With r2SCAN+rVV10, averaged at 300 K, we obtain for ZnMg2O3 [P-3m1] a direction-averaged hole mass of 2.70 mₑ.
Calculations on Al2CuRh [Fm-3m] with r2SCAN yield a crystal density of 6.96 g/cm³, a ΔE vs. competing phases of 80 meV atom⁻¹, an atomization energy per atom of 4.80 eV/atom and an electronic DOS g(E_F) of 0.33 per eV per atom.
In experiments on NaBr (Fm-3m), the surface energy is 0.178 J/m² ((001) face, extrapolated to 0 K, cleavage or contact angle). Calculations on the (100) surface of rock-salt NaBr [Fm-3m] with r2SCAN+rVV10 yield a γ_surf of 0.2 J/m².
With r2SCAN, we obtain for a neutral vacant Se site (Va_Se) in Chevrel-phase Mo6NaSe8 a net magnetic moment of the vacancy supercell relative to the pristine supercell of 0.00 μ_B.
Calculations on the (201) surface of Ho4SiTe3 [Cmmm] with r2SCAN (remark: on (201), N next to Ho, H to Ho and Si) yield a dissociation barrier of adsorbed NH3 (r2SCAN) of 1.05 eV, an E_ads(dissociated NH3, adjacent fragments, r2SCAN) of -0.71 eV and a DFT-r2SCAN transition-state energy for bond cleavage in NH3 of -0.034 eV.
With r2SCAN's harmonic phonons, we obtain for HfMgO3 [R3c] a band-gap ZPR (fixed lattice, r2SCAN phonons) of -632 meV and a phonon-induced bandgap shift ΔE_g at room temperature (r2SCAN phonons, no thermal expansion) of -785 meV.
With r2SCAN+U, we obtain for HgNi7Al16O32 [Cm] a modulus of elasticity in shear of 57 GPa and a Young's modulus of 157 GPa.
With a fit to the RPA's screening (on r2SCAN's bands), we obtain for HgMg2S3 [Fdd2] an inverse screening radius of 1.19 Å⁻¹.